Relaxed structures from a DFT study of SiH3CH3 adsorbed on Ru/Si-terminated CsCl-type RuSi(110) precovered with 7.2 Cl per nm²

They can include metastable forms and reference structures, such as a clean host or a free molecule. Learned potentials proposed many of the starting structures, and made any amorphous part.

A slab (CCl7H6Ru32Si33), relaxed in rev-vdW-DF2 with the first 32 atoms held:
79
Lattice="10.1525 0 0 -3.3842 9.5719 0 0 0 25" pbc="T T F"
Ru 0.846 1.196 6
Si 3.384 1.196 6
Ru 5.922 1.196 6
Si 8.46 1.196 6
Si 0 3.59 6
Ru 2.538 3.59 6
Si 5.076 3.59 6
Ru 7.614 3.59 6
Ru -0.846 5.982 6
Si 1.692 5.982 6
Ru 4.23 5.982 6
Si 6.768 5.982 6
Si -1.692 8.375 6
Ru 0.846 8.375 6
Si 3.384 8.375 6
Ru 5.922 8.375 6
Si 0 0 8.072
Ru 2.538 0 8.072
Si 5.076 0 8.072
Ru 7.614 0 8.072
Ru -0.846 2.393 8.072
Si 1.692 2.393 8.072
Ru 4.23 2.393 8.072
Si 6.768 2.393 8.072
Si -1.692 4.786 8.072
Ru 0.846 4.786 8.072
Si 3.384 4.786 8.072
Ru 5.922 4.786 8.072
Ru -2.538 7.179 8.072
Si 0 7.179 8.072
Ru 2.538 7.179 8.072
Si 5.076 7.179 8.072
Ru 5.947 1.211 10.039
Ru 0.848 8.346 10.04
Ru 0.841 1.242 10.117
Si 8.448 1.181 10.126
Ru 2.53 3.623 10.104
Ru 7.657 3.581 10.108
Ru -0.836 5.967 10.108
Ru 4.238 6.013 10.076
Ru 5.93 8.407 10.081
Si 3.435 1.173 10.188
Si 0.004 3.602 10.188
Si 5.059 3.614 10.161
Si 1.679 5.982 10.245
Si 6.777 6.019 10.199
Si 3.313 8.329 10.195
Si -1.656 8.358 10.187
Ru 2.649 0.001 12.092
Ru 4.304 2.389 12.114
Si 6.707 2.353 12.078
Ru 5.9 4.859 12.082
Si 6.753 9.523 12.099
Ru 9.236 2.294 12.231
Ru 0.793 4.711 12.25
Ru 2.498 7.167 12.219
Ru -2.55 7.262 12.169
Ru 4.138 9.532 12.175
Si 1.61 2.324 12.344
Si 3.354 4.706 12.349
Si 8.404 4.692 12.374
Si 0.013 7.211 12.468
Si 5.035 7.154 12.507
Si 1.66 9.531 12.898
H 4.147 9.34 13.839
H -0.75 2.482 13.922
Cl 1.894 1.173 14.27
Si 8.327 1.203 14.306
Cl 3.921 3.614 14.291
Cl 7.181 4.648 14.317
Cl -1.232 7.324 14.372
Cl 3.858 6.915 14.47
Cl 0.778 4.672 14.621
H 7.207 1.947 14.934
Cl 1.597 9.552 15.015
H 6.563 9.111 15.29
C 9.249 0.3 15.664
H -0.347 1.015 16.287
H 5.102 9.377 16.286

A slab (CCl7H6Ru32Si33), relaxed in rev-vdW-DF2 with the first 32 atoms held:
79
Lattice="10.1525 0 0 -3.3842 9.5719 0 0 0 25" pbc="T T F"
Ru 0.846 1.196 6
Si 3.384 1.196 6
Ru 5.922 1.196 6
Si 8.46 1.196 6
Si 0 3.59 6
Ru 2.538 3.59 6
Si 5.076 3.59 6
Ru 7.614 3.59 6
Ru -0.846 5.982 6
Si 1.692 5.982 6
Ru 4.23 5.982 6
Si 6.768 5.982 6
Si -1.692 8.375 6
Ru 0.846 8.375 6
Si 3.384 8.375 6
Ru 5.922 8.375 6
Si 0 0 8.072
Ru 2.538 0 8.072
Si 5.076 0 8.072
Ru 7.614 0 8.072
Ru -0.846 2.393 8.072
Si 1.692 2.393 8.072
Ru 4.23 2.393 8.072
Si 6.768 2.393 8.072
Si -1.692 4.786 8.072
Ru 0.846 4.786 8.072
Si 3.384 4.786 8.072
Ru 5.922 4.786 8.072
Ru -2.538 7.179 8.072
Si 0 7.179 8.072
Ru 2.538 7.179 8.072
Si 5.076 7.179 8.072
Ru 4.201 5.975 10.043
Ru 5.933 8.4 10.036
Ru 0.815 1.238 10.112
Ru 5.95 1.208 10.083
Si 8.447 1.17 10.126
Ru 2.517 3.593 10.11
Ru 7.654 3.602 10.11
Ru -0.812 5.987 10.101
Ru 0.87 8.394 10.074
Si 3.413 1.216 10.197
Si 0.004 3.601 10.186
Si 5.044 3.618 10.186
Si 1.694 5.97 10.244
Si 6.731 6.021 10.188
Si 3.363 8.295 10.199
Si -1.666 8.369 10.16
Ru 2.611 0.005 12.079
Si 6.722 2.374 12.085
Ru 5.892 4.885 12.093
Ru -2.561 7.246 12.114
Si 6.757 9.506 12.091
Ru 9.219 2.298 12.231
Ru 4.312 2.405 12.165
Ru 0.788 4.71 12.25
Ru 2.527 7.14 12.22
Ru 4.254 9.443 12.177
Si -0.066 7.126 12.341
Si 1.619 2.316 12.355
Si 8.42 4.686 12.361
Si 3.409 4.806 12.474
Si 1.693 9.538 12.509
Si 5.029 7.111 12.888
H -0.801 2.536 13.903
H 4.155 9.372 13.863
Cl 1.949 1.143 14.306
Si 8.214 1.286 14.289
Cl 7.255 4.623 14.288
Cl -1.268 7.323 14.293
Cl 3.929 3.659 14.366
Cl 1.859 8.379 14.474
Cl 0.762 4.688 14.622
H 6.982 1.968 14.777
Cl 5.054 7.036 15.004
H 6.544 9.527 15.559
C 9.135 0.672 15.8
H 9.582 1.54 16.311
H 8.409 0.192 16.471

A slab (CCl7H6Ru32Si33), relaxed in rev-vdW-DF2 with the first 32 atoms held:
79
Lattice="10.1525 0 0 -3.3842 9.5719 0 0 0 25" pbc="T T F"
Ru 0.846 1.196 6
Si 3.384 1.196 6
Ru 5.922 1.196 6
Si 8.46 1.196 6
Si 0 3.59 6
Ru 2.538 3.59 6
Si 5.076 3.59 6
Ru 7.614 3.59 6
Ru -0.846 5.982 6
Si 1.692 5.982 6
Ru 4.23 5.982 6
Si 6.768 5.982 6
Si -1.692 8.375 6
Ru 0.846 8.375 6
Si 3.384 8.375 6
Ru 5.922 8.375 6
Si 0 0 8.072
Ru 2.538 0 8.072
Si 5.076 0 8.072
Ru 7.614 0 8.072
Ru -0.846 2.393 8.072
Si 1.692 2.393 8.072
Ru 4.23 2.393 8.072
Si 6.768 2.393 8.072
Si -1.692 4.786 8.072
Ru 0.846 4.786 8.072
Si 3.384 4.786 8.072
Ru 5.922 4.786 8.072
Ru -2.538 7.179 8.072
Si 0 7.179 8.072
Ru 2.538 7.179 8.072
Si 5.076 7.179 8.072
Ru 2.518 3.571 10.036
Ru 4.228 6.013 10.043
Ru 0.796 1.212 10.112
Ru 5.93 1.164 10.101
Ru 7.617 3.55 10.109
Si 0.021 3.611 10.127
Ru -0.847 5.953 10.084
Ru 0.837 8.348 10.075
Ru 5.912 8.395 10.11
Si 3.399 1.175 10.16
Si 8.45 1.19 10.186
Si 5.028 3.612 10.188
Si 1.761 6.03 10.2
Si 6.731 6.003 10.186
Si -1.7 8.341 10.197
Si 3.397 8.378 10.244
Si 1.751 2.425 12.09
Ru 4.16 2.392 12.114
Si -1.69 4.836 12.085
Ru 5.819 4.782 12.094
Ru -0.827 9.502 12.079
Ru 7.666 0.08 12.25
Ru -0.786 2.507 12.231
Ru 0.979 4.804 12.178
Ru 7.631 7.097 12.165
Ru 2.57 7.204 12.22
Si 5.104 0.082 12.341
Si 0.047 0.093 12.354
Si 6.849 2.466 12.363
Si 5.064 7.149 12.474
Si 0.032 7.188 12.506
Si 3.435 4.857 12.89
H 9.189 2.299 13.902
H 1.007 4.93 13.863
Cl 1.265 0.172 14.304
Cl 4.517 1.149 14.294
Cl 6.521 3.585 14.289
Si -0.161 3.788 14.289
Cl 6.318 7.042 14.365
Cl 1.18 7.421 14.472
Cl 7.679 0.113 14.622
H -1.213 4.719 14.784
Cl 3.514 4.86 15.005
H 1.674 2.616 15.545
C 0.732 3.119 15.793
H 0.068 2.405 16.303
H 0.944 3.962 16.467

A slab (CCl7H6Ru32Si33), relaxed in rev-vdW-DF2 with the first 32 atoms held:
79
Lattice="10.1525 0 0 -3.3842 9.5719 0 0 0 25" pbc="T T F"
Ru 0.846 1.196 6
Si 3.384 1.196 6
Ru 5.922 1.196 6
Si 8.46 1.196 6
Si 0 3.59 6
Ru 2.538 3.59 6
Si 5.076 3.59 6
Ru 7.614 3.59 6
Ru -0.846 5.982 6
Si 1.692 5.982 6
Ru 4.23 5.982 6
Si 6.768 5.982 6
Si -1.692 8.375 6
Ru 0.846 8.375 6
Si 3.384 8.375 6
Ru 5.922 8.375 6
Si 0 0 8.072
Ru 2.538 0 8.072
Si 5.076 0 8.072
Ru 7.614 0 8.072
Ru -0.846 2.393 8.072
Si 1.692 2.393 8.072
Ru 4.23 2.393 8.072
Si 6.768 2.393 8.072
Si -1.692 4.786 8.072
Ru 0.846 4.786 8.072
Si 3.384 4.786 8.072
Ru 5.922 4.786 8.072
Ru -2.538 7.179 8.072
Si 0 7.179 8.072
Ru 2.538 7.179 8.072
Si 5.076 7.179 8.072
Ru 0.849 1.171 10.041
Ru 5.93 1.198 10.059
Si 8.472 1.206 10.13
Ru 2.532 3.624 10.051
Si 5.06 3.605 10.148
Ru 7.648 3.565 10.081
Ru -0.863 5.959 10.095
Ru 4.213 6.003 10.115
Ru 0.847 8.341 10.07
Ru 5.85 8.403 10.128
Si 3.384 1.208 10.241
Si 0.048 3.605 10.194
Si 1.684 5.987 10.223
Si 6.764 5.976 10.194
Si -1.663 8.372 10.167
Si 3.333 8.391 10.222
Si 0.076 0.027 12.086
Si 6.73 2.401 12.075
Ru 4.216 2.452 12.125
Ru 5.977 4.702 12.112
Ru 7.61 7.173 12.087
Ru -0.724 2.335 12.175
Ru 0.84 4.754 12.194
Ru -0.861 9.571 12.159
Ru 7.568 0.109 12.269
Si 3.298 4.805 12.285
Ru 2.56 7.208 12.252
Si 0.062 7.258 12.298
Si 8.456 4.782 12.41
Si 5.092 7.245 12.359
Si 5.153 0.211 12.896
Si 1.715 2.381 12.876
H -0.724 2.483 13.868
H 4.289 9.296 13.877
Cl 4.536 4.22 14.185
Si 8.19 1.428 14.264
Cl -0.726 8.225 14.299
Cl -0.538 4.978 14.404
Cl 6.142 7.194 14.354
Cl 2.605 6.999 14.614
H 7.14 2.415 14.667
Cl 5.06 0.61 14.977
Cl 1.836 2.355 14.988
H 9.89 0.185 15.61
C 8.985 0.767 15.826
H 8.259 0.12 16.344
H 9.245 1.614 16.478

A slab (CCl7H6Ru32Si33), relaxed in rev-vdW-DF2 with the first 32 atoms held:
79
Lattice="10.1525 0 0 -3.3842 9.5719 0 0 0 25" pbc="T T F"
Ru 0.846 1.196 6
Si 3.384 1.196 6
Ru 5.922 1.196 6
Si 8.46 1.196 6
Si 0 3.59 6
Ru 2.538 3.59 6
Si 5.076 3.59 6
Ru 7.614 3.59 6
Ru -0.846 5.982 6
Si 1.692 5.982 6
Ru 4.23 5.982 6
Si 6.768 5.982 6
Si -1.692 8.375 6
Ru 0.846 8.375 6
Si 3.384 8.375 6
Ru 5.922 8.375 6
Si 0 0 8.072
Ru 2.538 0 8.072
Si 5.076 0 8.072
Ru 7.614 0 8.072
Ru -0.846 2.393 8.072
Si 1.692 2.393 8.072
Ru 4.23 2.393 8.072
Si 6.768 2.393 8.072
Si -1.692 4.786 8.072
Ru 0.846 4.786 8.072
Si 3.384 4.786 8.072
Ru 5.922 4.786 8.072
Ru -2.538 7.179 8.072
Si 0 7.179 8.072
Ru 2.538 7.179 8.072
Si 5.076 7.179 8.072
Ru 2.544 3.585 10.048
Ru 7.628 3.602 10.046
Ru 4.221 5.987 10.028
Ru 0.861 1.194 10.104
Ru 5.934 1.196 10.088
Ru -0.87 6.005 10.092
Si 1.718 5.982 10.144
Ru 0.855 8.38 10.111
Ru 5.938 8.411 10.07
Si 3.379 1.191 10.187
Si 8.443 1.2 10.184
Si 0.008 3.574 10.162
Si 5.073 3.59 10.168
Si 6.727 5.998 10.184
Si -1.719 8.375 10.213
Si 3.426 8.357 10.245
Ru 4.255 2.383 12.109
Ru 9.258 2.445 12.107
Ru 0.9 4.797 12.059
Ru 5.915 4.777 12.089
Ru 2.559 7.102 12.14
Ru 2.523 0.034 12.164
Ru 7.66 0.014 12.189
Ru 7.508 7.12 12.18
Si -0.069 7.183 12.161
Si 6.759 9.468 12.215
Si 1.611 2.357 12.349
Si 8.471 4.719 12.259
Si 3.416 4.761 12.336
Si 1.683 9.531 12.301
Si 6.734 2.365 12.393
Si 4.998 7.236 12.87
Cl 1.029 6.427 14.156
Cl 3.846 0.053 14.325
Cl 7.932 5.672 14.271
Cl 7.133 1.248 14.396
Cl 0.45 2.402 14.355
Cl 3.842 3.756 14.363
Cl 4.892 7.107 14.974
H -2.41 8.785 15.198
Si -2.713 9.091 16.632
H 9.501 0.21 16.687
H 2.147 1.521 16.82
H 2.984 0.055 17.385
C 2.021 0.585 17.384
H 7.329 7.792 17.363
H 1.774 0.844 18.424

A slab (CCl7H6Ru32Si33), relaxed in rev-vdW-DF2 with the first 32 atoms held:
79
Lattice="10.1525 0 0 -3.3842 9.5719 0 0 0 25" pbc="T T F"
Ru 0.846 1.196 6
Si 3.384 1.196 6
Ru 5.922 1.196 6
Si 8.46 1.196 6
Si 0 3.59 6
Ru 2.538 3.59 6
Si 5.076 3.59 6
Ru 7.614 3.59 6
Ru -0.846 5.982 6
Si 1.692 5.982 6
Ru 4.23 5.982 6
Si 6.768 5.982 6
Si -1.692 8.375 6
Ru 0.846 8.375 6
Si 3.384 8.375 6
Ru 5.922 8.375 6
Si 0 0 8.072
Ru 2.538 0 8.072
Si 5.076 0 8.072
Ru 7.614 0 8.072
Ru -0.846 2.393 8.072
Si 1.692 2.393 8.072
Ru 4.23 2.393 8.072
Si 6.768 2.393 8.072
Si -1.692 4.786 8.072
Ru 0.846 4.786 8.072
Si 3.384 4.786 8.072
Ru 5.922 4.786 8.072
Ru -2.538 7.179 8.072
Si 0 7.179 8.072
Ru 2.538 7.179 8.072
Si 5.076 7.179 8.072
Ru 0.832 1.181 10.028
Ru 2.569 3.603 10.018
Ru 5.968 1.199 10.074
Si 5.076 3.606 10.149
Ru 7.646 3.601 10.124
Ru -0.864 6.008 10.082
Ru 4.244 6.004 10.072
Ru 0.859 8.388 10.092
Ru 5.898 8.391 10.124
Si 3.366 1.228 10.194
Si 8.491 1.184 10.232
Si 0.033 3.533 10.171
Si 1.693 5.957 10.158
Si 6.774 6.009 10.215
Si -1.701 8.411 10.188
Si 3.364 8.38 10.22
Ru 2.506 0.096 12.113
Ru 4.254 2.459 12.097
Ru 0.859 4.698 12.064
Ru 5.852 4.792 12.125
Si 0.001 7.139 12.148
Ru 2.461 7.139 12.127
Si 5.072 7.149 12.137
Si 6.809 2.338 12.19
Ru -0.762 2.382 12.172
Ru -2.446 7.226 12.182
Ru 4.18 9.557 12.24
Si 8.398 4.871 12.289
Si 3.324 4.774 12.38
Si 1.636 9.517 12.432
Si 0.013 0.061 12.493
Si 1.753 2.374 12.814
Cl 5.812 3.119 14.158
Cl -1.085 3.905 14.231
Cl 2.955 5.915 14.349
Cl -2.956 8.36 14.373
Cl 0.552 9.387 14.373
Cl 4.086 9.561 14.596
Cl 1.852 2.505 14.92
H 6.918 5.695 15.783
H -0.188 6.104 16.096
H -0.973 7.598 16.669
C -0.814 6.533 16.893
Si 7.701 5.627 17.057
H 7.921 4.185 17.379
H -0.246 6.467 17.833
H 6.872 6.236 18.137

A slab (Cl7Ru32Si32), relaxed in rev-vdW-DF2 with the first 32 atoms held:
71
Lattice="10.1525 0 0 -3.3842 9.5719 0 0 0 25" pbc="T T F"
Ru 0.846 1.196 6
Si 3.384 1.196 6
Ru 5.922 1.196 6
Si 8.46 1.196 6
Si 0 3.59 6
Ru 2.538 3.59 6
Si 5.076 3.59 6
Ru 7.614 3.59 6
Ru -0.846 5.982 6
Si 1.692 5.982 6
Ru 4.23 5.982 6
Si 6.768 5.982 6
Si -1.692 8.375 6
Ru 0.846 8.375 6
Si 3.384 8.375 6
Ru 5.922 8.375 6
Si 0 0 8.072
Ru 2.538 0 8.072
Si 5.076 0 8.072
Ru 7.614 0 8.072
Ru -0.846 2.393 8.072
Si 1.692 2.393 8.072
Ru 4.23 2.393 8.072
Si 6.768 2.393 8.072
Si -1.692 4.786 8.072
Ru 0.846 4.786 8.072
Si 3.384 4.786 8.072
Ru 5.922 4.786 8.072
Ru -2.538 7.179 8.072
Si 0 7.179 8.072
Ru 2.538 7.179 8.072
Si 5.076 7.179 8.072
Ru 5.937 1.235 10.042
Ru 0.845 8.361 10.029
Ru 0.877 1.21 10.097
Ru 2.531 3.639 10.088
Ru 7.62 3.608 10.094
Ru -0.82 5.967 10.088
Ru 4.245 6.022 10.083
Ru 5.946 8.386 10.089
Si 3.432 1.188 10.197
Si 8.442 1.174 10.167
Si -0.014 3.57 10.179
Si 5.059 3.615 10.164
Si 1.683 5.993 10.24
Si 6.801 5.992 10.18
Si -1.645 8.37 10.177
Si 3.318 8.374 10.178
Ru 9.263 2.321 12.103
Ru 4.28 2.442 12.125
Ru 5.905 4.835 12.091
Ru -2.511 7.262 12.137
Ru 4.089 9.5 12.141
Ru -0.741 9.571 12.096
Si 6.731 2.263 12.169
Ru 0.787 4.703 12.211
Si 5.169 7.118 12.238
Ru 2.5 7.207 12.182
Si 6.699 9.544 12.154
Si 1.653 2.329 12.307
Si 8.418 4.738 12.289
Si 3.338 4.782 12.373
Si 0.046 7.207 12.471
Si 5.014 0.072 12.865
Cl 4.229 7.87 14.186
Cl 1.635 1.186 14.27
Cl 3.876 3.697 14.319
Cl 7.289 4.359 14.268
Cl -1.265 7.279 14.352
Cl 0.643 4.52 14.559
Cl 4.996 0.129 14.975
